Calculated properties

According to DFT (r2SCAN), ThCuAsO [P4/nmm] has a magnetic moment per atom of 0.00 μ_B/atom.